InGaZnO₄ (P2/m, No. 10), nitrogen–vacancy complex (N(O)–V(In)), Ga and Zn ordered in rows, charge +1, spin 1/2, on the In site with 6 O at a mean 2.19 Å and the O site with 1 Ga and 3 In at a mean 2.15 Å, about C1 symmetry, nucleus: In with 6 O at 2.11 to 2.46 Å, 2.85 Å from the atom with the most spin / DD-PBE0 on HSE06 geometries / quadrupole coupling eQVzz/h of ¹¹⁵In -269 MHz / net spin on the atom (in its Voronoi cell) 0.005 electrons
cubic In₂O₃, aluminum–molybdenum complex (Al(In)–Mo(In)), charge +2, spin 1/2, on the In site with 6 O at a mean 2.18 Å and the In site with 6 O at a mean 2.19 Å, about C1 symmetry, nucleus: In with 6 O at 2.11 to 2.27 Å, 3.34 Å from the atom with the most spin / PBEsol on HSE06 geometries / quadrupole coupling eQVzz/h of ¹¹⁵In 132 MHz / net spin on the atom (in its Voronoi cell) 0.018 electrons
GaN, indium–vacancy complex (In(Ga)–V(Ga)), charge -2, spin 1/2, about Cs symmetry, nucleus: In with 4 N at 2.07 to 2.17 Å, part of the defect, 2.07 Å from the atom with the most spin / PBEsol on HSE06 geometries / quadrupole coupling eQVzz/h of ¹¹⁵In 198 MHz / net spin on the atom (in its Voronoi cell) 0.000 electrons